Simulation summary

Crystal, Case, Functional, Remark, O 1s BE shift (initial state only) vs. mean O BE of the defect-free film [eV], "O 1s binding energy shift in the initial-state approximation, relative to the same atom without the defect [eV]"
a-InGaZnO4, "O atom (bonded to 2 Ga and 1 Zn; 2.94 Å from the defect) at an O vacancy (charge +2; the missing O was bonded to 2 In and 1 Ga; nearest metals In at 2.3 Å, In at 2.5 Å, Ga at 3.0 Å, In at 3.2 Å and Ga at 3.4 Å)", r2SCAN, "not checked against measurements; a learned potential made the glass; without the cell's charged background, about 0.2 eV higher per unit of positive charge; with the core hole its sign may differ", 0.65, 0.54